Computed values

Nb4SiC2 (space group Cmcm) / r2SCAN / energy of formation -0.67 eV per atom
scandium tantalum boride ScTaB4 (space group No. 71) / r2SCAN / energy of formation -0.95 eV per atom